Formula & Theory & Remark & Interfacial work of separation [J/m2] \\
\hline
I4/mcm TiSb2(110) on I41/amd BaCu2O2(100) & r2SCAN+rVV10 & this method failed a lab check: work of separation & 1.11 \\